DFT results

Crystal	Symmetry	Theory	Result
Cs5KH6	#12	r²SCAN + SOC	valence-band spin-splitting energy 0.00 meV; valence-band spin-splitting constant 0.00 eV Å; conduction-band spin splitting 0.00 meV; conduction band spin splitting parameter α_c 0.00 eV Å
Bi2ZnO4	#12	r²SCAN + SOC	valence-band spin-splitting energy 0.00 meV; valence-band spin-splitting constant 0.00 eV Å; conduction-band spin splitting 0.00 meV; conduction band spin splitting parameter α_c 0.00 eV Å
Rb3RuH7	#42	r²SCAN + SOC	valence-band spin-splitting energy 0.00 meV; conduction-band spin splitting 0.00 meV
Na6O(AsO4)I	#216	r²SCAN + SOC	valence-band spin-splitting energy 22 meV; conduction-band spin splitting 0.00 meV
CsSeH	#11	r²SCAN + SOC	valence-band spin-splitting energy 0.00 meV; valence-band spin-splitting constant 0.00 eV Å; conduction-band spin splitting 0.00 meV; conduction band spin splitting parameter α_c 0.00 eV Å
Fr2InGaCl6	#225	r²SCAN + SOC	valence-band spin-splitting energy 0.00 meV; valence-band spin-splitting constant 0.00 eV Å; conduction-band spin splitting 0.00 meV; conduction band spin splitting parameter α_c 0.00 eV Å
BaYCuS3	#11	r²SCAN + SOC	valence-band spin-splitting energy 0.00 meV; valence-band spin-splitting constant 0.00 eV Å; conduction-band spin splitting 0.00 meV; conduction band spin splitting parameter α_c 0.00 eV Å
K2HgSnTe4	I-42m	r²SCAN + SOC	valence-band spin-splitting energy 20 meV; conduction-band spin splitting 6 meV; conduction band spin splitting parameter α_c 0.26 eV Å
Mg2AuInS4	I-42m	r²SCAN + SOC	valence-band spin-splitting energy 10 meV; valence-band spin-splitting constant 0.22 eV Å; conduction-band spin splitting 0.00 meV; conduction band spin splitting parameter α_c 0.16 eV Å
GeO2	#46	r²SCAN + SOC	valence-band spin-splitting energy 0.00 meV; conduction-band spin splitting 0.00 meV
K5PPo	#123	r²SCAN + SOC	valence-band spin-splitting energy 0.00 meV; valence-band spin-splitting constant 0.00 eV Å; conduction-band spin splitting 0.00 meV; conduction band spin splitting parameter α_c 0.00 eV Å
RbAuSe	Cmcm	r²SCAN + SOC	valence-band spin-splitting energy 0.00 meV; valence-band spin-splitting constant 0.00 eV Å; conduction-band spin splitting 0.00 meV; conduction band spin splitting parameter α_c 0.00 eV Å